DFT results

Q: What does r2SCAN+rVV10 give for a surface O atom (bonded to Si, and to Al of the adsorbate; 0.3 Å below the adsorbate-free surface's top heavy atom) beside the adsorbed product of the step O-AlMe(OiPr)* + O3 → O-Al(OiPr)(OOOMe)* (earlier: AlMe2(OiPr) monomer binds at O-H and loses Me as CH4) on α-cristobalite SiO2 (101) with silanol number α_OH = 4.9 nm⁻² (single silanols) (areal coverage of 0.61 per square nanometer) (remark: the product may have lower forms)?
A: The O-Si bond distance is 1.60 Å and the interatomic distance of the O-Al bond (substrate to adsorbate) is 1.71 Å.